{"formula": "a-InGaZnO₄", "case": "In atom (with a share of the trapped electrons; neighbours O at 2.16, 2.35, 2.35 and 2.64 Å; nearest metal Ga at 3.28 Å; 3.98 Å from the defect) at interstitial H (charge -1; as a hydroxyl; nearest metals In at 2.4 Å, Zn at 2.5 Å, Ga at 2.6 Å, Zn at 2.9 Å and In at 3.0 Å)", "xc": "r2SCAN ΔSCF", "remark": "not checked against measurements; a learned potential made the glass; the structure isn't a minimum in HSE06; it may ionize in a larger cell; metals trap two of the electrons, and in HSE06 such forms are almost never as stable as charge +1; without the cell's charged background, about 0.2 eV higher per unit of positive charge", "In 3d chemical shift in binding energy, referenced to the average of all In sites in the defect-free film [eV]": -0.78}
{"formula": "a-SiO₂ with 4.1 surface OH sites per nm²", "case": "band of the antisymmetric C-H stretch of CH3 bonded to N (the lower in wavenumber of 2 such; 4 modes per cell) at the reacting site before the step O-H* + O-Hf(C5H5)(NMe2)2* → (O)2Hf(C5H5)(NMe2)* + HNMe2 (earlier: HfCp(NMe2)3 binds at O-H and loses NMe2 as HNMe2), cell area 1.5 nm²", "xc": "PBEsol", "remark": "one small patch, and a learned potential made the glass", "mean internuclear distance r of the bonds taking part in the stretch [Å]": 1.110}